Calculated properties

Formula  Symmetry  System  Theory  Result
orthorhombic Nb3VCr2Co2  #42  -  PET-OMat-S (machine-learned potential)  mean atomic volume 14.1 Å3/atom
rhombohedral Zr5Al2C3  #166  -  HSEsol  theoretical band gap 0.00 eV
orthorhombic RuW3Ni2Ag2Al8  #69  with the lattice vectors of RuW3Ni2Cu2Al8  r²SCAN  Debye temperature from elastic constants 422.6 K
tetragonal WTi8  #139  with the lattice vectors of WMo8  vdW-DF3-opt1  electronic DOS in a window of about ±0.2 eV centered on the Fermi energy 1.848 states/eV per atom
orthorhombic Ni2Se  #63  uniaxially strained by +2% along [001]  r2SCAN+rVV10  maximum distance from Ni to its first-shell neighbors 2.536 Å; average transverse strain -0.617 %
tetragonal Ag2CoSnS4  #82  -1% (001) biaxial strain  HSEsol  magnetization M 0.00 μB/atom
Sr6ZnGa  Cmmm  -  HSE06  theoretical band gap 0.00 eV
tetragonal ordered Ni2CuIn0.5Ga0.5  #139  -  r²SCAN  density 9.310 g cm⁻³; mean distance to the closest neighbouring atom 2.551 Å; length of lattice vector a 5.314 Å; c-axis lattice parameter 6.901 Å; Ni-site bond length averaged over the 12 nearest neighbours 2.586 Å
monoclinic SrLaAgSe3  #12  -  HSE06  theoretical band gap 1.74 eV
HfTiCoIn  P4mm  -  PBEsol+SOC  electronic DOS in a window of about ±0.2 eV centered on the Fermi energy 1.243 states/eV per atom; largest local spin magnetic moment μ_spin 0.386 μB; maximum on-site orbital magnetic moment (absolute value) 0.024 μB
monoclinic Co2Pd3Ni3  #6  -  r2SCAN+rVV10  magnetization M 0.90 μB/atom
tetragonal Nb5Mo3  #123  -  PET-MAD-S 1.6 (machine-learned potential)  mean atomic volume 17.3 Å3/atom
TaNbWMo  P4/nmm  -  TM  electronic DOS in a window of about ±0.4 eV centered on the Fermi energy 0.766 states/eV per atom
FePdSb  P4/nmm  -  rVV10  minimum optical phonon frequency ω_min at the Γ point (imaginary modes negative) 65.54 1/cm
ZrNb2MoC4  R-3m  -  r²SCAN  mean atomic volume 11.4 Å3/atom
hexagonal RuCo5Cu2  #187  shear strain of +2.25% between the [11-20] and [0001] directions  PBEsol+DMFT  largest lasting magnetic moment of any d shell in the paramagnetic regime 0.803 μB; largest unscreened (instantaneous) d-shell local moment 1.615 μB; mass enhancement m*/m 2.038